Computed values

Calculations on a monoclinic InZr2Te4(001) slab [P2/m] with the study of adsorption in HSE06+D4 (starting from r2SCAN's structures) yield an adsorption energy of CO by HSE06+D4 of -0.04 eV.